Computed values

MnSbTi(100) slab in No. 62, d_slab = 13.4 Å by PBEsol (remark: doubtful) => magnetic moment 0.51 Bohr magnetons per atom
SrSiV2O8 in P-3 by r²SCAN0 => calculated E_gap 5.51 eV